Simulation summary

When an O atom (bonded to 1 In, 1 Ga and 1 Zn; to 1 In and 2 Ga without the defect; 3.78 Å from the defect) at interstitial H (charge -1; as a hydroxyl; nearest metals Zn at 2.3 Å, Ga at 2.3 Å, In at 2.6 Å, In at 2.8 Å and In at 2.8 Å) in amorphous InGaZnO₄ with a low mass density of 4.75 g cm⁻³ is calculated with HSE06 on r2SCAN geometries (remark: such values missed their lab check; a learned potential made the glass; it may ionize in a larger cell; metals trap two of the electrons, and in HSE06 such forms are almost never as stable as charge +1; includes a lasting rearrangement of the glass), the ¹⁷O quadrupolar coupling constant C_Q is 5.35 MHz.